Simulation summary

Calculations on SmMnSi [P4/nmm, No. 129] with r²SCAN (remark: 4f levels left out) yield a computed band gap Eg of 0.00 eV.
With r²SCAN, we obtain for ScNi9In2 [R-3m, No. 166] a computed band gap Eg of 0.00 eV.
Calculations on Na2PbF6 [P42/mnm] with r²SCAN yield a computed band gap Eg of 4.21 eV.
With r²SCAN+U, we obtain for CaNiO(AsO4) [P212121] a computed band gap Eg of 0.37 eV.
Calculations on CsUH2Br8 [P-1, No. 2] with HSE06 yield a computed band gap Eg of 2.90 eV.
With HSE06, we obtain for Sr2AcUO6 [P2_1/c, No. 14] a computed band gap Eg of 3.96 eV.
With r²SCAN+U+rVV10, we obtain for CuNiI4 [C2, No. 5] a computed band gap Eg of 0.00 eV.
With HSE06, we obtain for TlCuMn2Cl8 [P-3, No. 147] a computed band gap Eg of 0.77 eV.
With HSE06, we obtain for CsZn2(BO3)Cl2 [R32, No. 155] a computed band gap Eg of 5.63 eV.
With HSE06, we obtain for Sc2S [P4/nmm, No. 129] a computed band gap Eg of 0.00 eV.
With r²SCAN, we obtain for MnTiVS4 [Cm, No. 8] a computed band gap Eg of 0.00 eV.
With HSE06, we obtain for C7H5FO2 [P2_1/c, No. 14] a computed band gap Eg of 4.34 eV.
With r²SCAN, we obtain for Li3Tl2RhO6 [C2/m] a computed band gap Eg of 0.90 eV.
Calculations on Li3MgRh2O6 [C2/m] with HSE06 yield a computed band gap Eg of 0.85 eV.
Calculations on Ca4C3S [R3m, No. 160] with HSE06 yield a computed band gap Eg of 0.00 eV.
Calculations on CeCr2VO6 [R3] with r²SCAN+U yield a computed band gap Eg of 0.42 eV.
With HSE06, we obtain for LiAgS [Cmme, No. 67] a computed band gap Eg of 2.64 eV.
Calculations on CaGe(PO4)2 [C2/c, No. 15] with HSE06 yield a computed band gap Eg of 6.44 eV.
With r²SCAN, we obtain for Y6VO12 [R-3] a computed band gap Eg of 0.00 eV.
Calculations on YAgF4 [P4/mmm, No. 123] with HSE06 yield a computed band gap Eg of 4.77 eV.
With HSE06, we obtain for La4Y3ScS8 [R-3m] a computed band gap Eg of 0.00 eV.
With HSE06, we obtain for ZnInVF6 [C2] a computed band gap Eg of 3.23 eV.
Calculations on C30H24CdN4O8 [P-1, No. 2] with HSE06 yield a computed band gap Eg of 3.36 eV.
Calculations on LiUBr5 [C2/c, No. 15] with HSE06 yield a computed band gap Eg of 3.06 eV.